First-principles data

Within r2SCAN, an O atom (bonded to 3 In and 1 Zn; 3.21 Å from the defect) at an O vacancy holding two H (charge +2; as one H on metal and a hydroxyl; the missing O was bonded to 2 In and 1 Ga; nearest metals Ga at 1.8 Å, In at 2.3 Å, In at 2.4 Å, Ga at 3.2 Å and In at 3.4 Å) in underdense amorphous InGaZnO4 of density 5.24 g/cm³ (remark: such values missed their lab check; a learned potential made the glass; the sign means little, as η is near 1) is found to have a quadrupole coupling C_Q of ¹⁷O of -2.37 MHz and a field-gradient asymmetry η of 0.94.